Calculated properties

Formula & Symmetry & System & Functional & Remark & Result \\
\hline
BaP$_{8}$ & P$\bar{1}$, #2 & O dopant on a P site, 2i Wyckoff site with reduced coordinates (0.1, 0.38, 0.67) & HSE06 hybrid DFT & - & transition level (+1/-1) above E$_{v}$ 0.55 eV; transition level (+1/-1) below E$_{c}$ 0.90 eV \\
monoclinic hafnia & P2$_{1}$/c, #14 & complex formed by a Sr dopant on a Hf site and a Sc dopant on a Hf site & PBE0 & the host may rearrange around Sc_Hf–Sr_Hf(-1) & transition level (-1/-3) above E$_{v}$ 2.07 eV \\
K$_{4}$Er$_{3}$ScO$_{8}$ & R$\bar{3}$m, #166 & Er on the K site, Wyckoff site 3a, x = 0, y = 0, z = 0 & r2SCAN with HSE06 band edges & further charges may be stable; 4f levels left out & double donor level (+2/+1) above E$_{v}$ 4.35 eV; double donor level (+2/+1) below E$_{c}$ 1.15 eV \\
WO$_{3}$ (tungsten(VI) oxide) & P2$_{1}$/c, #14 & C dopant on a W site & HSE06 hybrid DFT & - & transition level (+2/-2) above E$_{v}$ 1.81 eV; transition level (+2/-2) below E$_{c}$ 1.27 eV \\
GaAl3O6 & P-1 & interstitial Al & r2SCAN with HSE06 band edges & further charges may be stable & transition level (+3/+1) above E$_{v}$ 3.92 eV; transition level (+3/+1) below E$_{c}$ 1.84 eV \\
Cs$_{3}$Tb$_{2}$DyS$_{6}$ & C2/m, #12 & S vacancy, 4i Wyckoff site with reduced coordinates (0.23, 0, 0.68) & DD-RSH-CAM & further charges may be stable; 4f levels left out & double donor level (+2/+1) above E$_{v}$ 2.54 eV; double donor level (+2/+1) below E$_{c}$ 1.15 eV; donor level (+1/0) above E$_{v}$ 3.45 eV; donor level (+1/0) below E$_{c}$ 0.23 eV \\
Sc$_{6}$TeO$_{12}$ & R$\bar{3}$, #148 & Te vacancy & HSE06 hybrid DFT & further charges may be stable & transition level (+4/+3) above E$_{v}$ 0.63 eV; transition level (+4/+3) below E$_{c}$ 4.77 eV; triple donor level (+3/+2) above E$_{v}$ 1.47 eV; triple donor level (+3/+2) below E$_{c}$ 3.93 eV; transition level (+2/0) above E$_{v}$ 2.04 eV; transition level (+2/0) below E$_{c}$ 3.36 eV \\
CaCrO$_{4}$ (calcium chromate) & I4$_{1}$/amd, #141 & As dopant on a Cr site & r2SCAN with HSE06 band edges & further charges may be stable & acceptor level (0/-1) above E$_{v}$ 1.88 eV; acceptor level (0/-1) below E$_{c}$ 1.81 eV \\
1T-tin disulfide & - & S on the Sn site & DD-RSH-CAM & further charges may be stable & donor level (+1/0) above E$_{v}$ 0.45 eV; donor level (+1/0) below E$_{c}$ 2.24 eV \\
Mg$_{2}$In$_{2}$Se$_{5}$ & P$\bar{3}$m1, #164 & H at an interstitial site & r2SCAN+rVV10 with HSE06 band edges & - & transition level (+1/-1) above E$_{v}$ 1.26 eV; transition level (+1/-1) below E$_{c}$ 0.19 eV \\
α-quartz germania & P3$_{1}$21, #152 & S dopant on an O site & r2SCAN meta-GGA & the host may rearrange around S_O(+2) & double donor level (+2/+1) above E$_{v}$ 0.24 eV \\
Mg4P6N12S & I-43m & F on S's site & DD-RSH-CAM & - & triple acceptor level (-2/-3) above E$_{v}$ 7.48 eV; triple acceptor level (-2/-3) below E$_{c}$ 0.08 eV \\
Mg$_{2}$Si$_{2}$As$_{3}$P & C2, #5 & P vacancy & DD-RSH-CAM & further charges may be stable & transition level (+3/+1) above E$_{v}$ 0.30 eV; transition level (+3/+1) below E$_{c}$ 1.66 eV; donor level (+1/0) above E$_{v}$ 0.97 eV; donor level (+1/0) below E$_{c}$ 0.99 eV; acceptor level (0/-1) above E$_{v}$ 1.23 eV; acceptor level (0/-1) below E$_{c}$ 0.73 eV \\
β-gallium(III) oxide & C2/m, #12 & complex formed by H at an interstitial site and a Ti dopant on a Ga site & HSE06 hybrid DFT & at or just beyond a band edge in HSE06 & transition level (+1/-1) above E$_{v}$ 4.38 eV; transition level (+1/-1) below E$_{c}$ -0.20 eV \\
t-zirconium dioxide & - & Ag at an interstitial site & r2SCAN with HSE06 band edges & further charges may be stable & triple donor level (+3/+2) above E$_{v}$ 1.51 eV; triple donor level (+3/+2) below E$_{c}$ 4.20 eV; double donor level (+2/+1) above E$_{v}$ 1.52 eV; double donor level (+2/+1) below E$_{c}$ 4.19 eV; transition level (+1/-1) above E$_{v}$ 5.06 eV; transition level (+1/-1) below E$_{c}$ 0.65 eV \\
tetragonal zircon BVO & I4$_{1}$/amd, #141 & F dopant on an O site & HSE06 hybrid DFT & further charges may be stable & donor level (+1/0) above E$_{v}$ 2.47 eV; donor level (+1/0) below E$_{c}$ 1.27 eV \\
cristobalite-type boron arsenate & - & B vacancy & r2SCAN with HSE06 band edges & further charges may be stable & triple acceptor level (-2/-3) above E$_{v}$ 5.01 eV; triple acceptor level (-2/-3) below E$_{c}$ 1.85 eV \\
Ca2NF & Fd-3m & Li on Ca's site & HSE06 hybrid DFT & further charges may be stable & acceptor level (0/-1) above E$_{v}$ 0.65 eV; acceptor level (0/-1) below E$_{c}$ 2.34 eV \\
β-thallium tellurite & - & O vacancy, 4e site (0.41, 0.7, 0.3) & r2SCAN+rVV10 with HSE06 band edges & further charges may be stable & transition level (+2/0) above E$_{v}$ 1.48 eV; transition level (+2/0) below E$_{c}$ 1.61 eV \\
Cs$_{3}$Pr$_{2}$PmS$_{6}$ & C2/m, #12 & Pr on the Pm site & r2SCAN+rVV10 with HSE06 band edges & 4f levels left out & donor level (+1/0) above E$_{v}$ 0.05 eV; donor level (+1/0) below E$_{c}$ 2.96 eV \\
SrTiO$_{3}$ (STO) & P4mm, #99 & Ti self-interstitial & HSE06 hybrid DFT & By its imaginary polar vibration the perfect crystal would distort at 0 K, and these numbers are for the undistorted form & transition level (+4/+3) above E$_{v}$ 2.41 eV; transition level (+4/+3) below E$_{c}$ 0.95 eV \\
ordered In$_{1.5}$Ga$_{0.5}$O$_{3}$ & Ia$\bar{3}$, #206 & Ga on the In site & r2SCAN with HSE06 band edges & further charges may be stable & transition level (+2/0) above E$_{v}$ 0.59 eV; transition level (+2/0) below E$_{c}$ 2.16 eV \\
CuGa$_{3}$As$_{2}$Se$_{2}$ & P$\bar{4}$m2, #115 & Si dopant on a Ga site, 1d site at (0, 0, 0.5) & HSE06 hybrid DFT & - & donor level (+1/0) above E$_{v}$ 0.97 eV; donor level (+1/0) below E$_{c}$ 0.00 eV \\
Sr$_{3}$Ga$_{2}$P$_{4}$ & C2/c, #15 & P vacancy, 8f site at (0.16, 0.08, 0.58) & HSE06 hybrid DFT & further charges may be stable & acceptor level (0/-1) above E$_{v}$ 1.04 eV; acceptor level (0/-1) below E$_{c}$ 0.74 eV \\